Computed values

When lanthanum indium germanide (La2In3Ge3) (Pmmm) is calculated with DFT (r2SCAN), the volume is 24 Å³/atom. When the (1 0 0) facet of potassium aluminum telluride (KAlTe2) (I4/mcm) is calculated with r²SCAN+rVV10, the surface energy is 0.3 J/m2. When GaGe2Sb (I-42d) is calculated with r²SCAN+rVV10, the free path beyond which half of the heat is carried at 300 K by the Boltzmann equation in r2SCAN is 230.8 nm, the share of the heat-carrying phonons' scattering that is by four-phonon collisions at 300 K by the Boltzmann equation in r2SCAN is 9.4 % and the rise in the lattice thermal conductivity in r2SCAN with dispersion forces at 300 K with one isotope of each element is 3.84 %. We ran DFT (r2SCAN) on yttrium indium oxide (Y3InO6) (R-3) and found that its static permittivity is 12. We ran DFT (r2SCAN) on ZrSeBr (Pmmn) and found that its width of the clear window above the lowest plasmon is 0.11 eV, its width of the hyperbolic range of photon energy is 1.59 eV, its chroma C* is 11, its lightness L* is 53, its redness a* is 7 and its yellowness b* is -9. When CdGaAsS (Pca21) is calculated with DFT (r2SCAN), the calculated band gap is 1.2 eV. We ran DFT (r2SCAN) on SnNbO4 (Cm) and found that its shear modulus is 61 GPa and its Young's modulus is 161 GPa. We ran r²SCAN+rVV10 on strontium gold antimonide (Sr2AuSb) (Fm-3m) and found that its calculated Kane energy of the transition across the least direct gap is 7.90 eV.